DFT results

amorphous Zn2SiO4, reaction Si-O + NH3 → Si-NH2 + H-O of one molecule with one Si-O bond, at one 1.63 Å bond picked as typical, with the attacked Si bonded to 4 O, and the leaving O to 1 Si and 2 Zn at angles of 124° and 129° to the bond; r2SCAN+rVV10 (remark: this method missed its lab check on reaction energies; a learned potential made the glass; other bonds change too; the search is unsure in glasses with a metal; the attacked bond doesn't fully break; counted from a lower form of the glass); ΔG_rxn (25 °C, each gas at 1 bar) 1.99 eV; ΔG_rxn (400 °C, each gas at 1 bar) 2.65 eV; ΔG_rxn (900 °C, each gas at 1 bar) 3.48 eV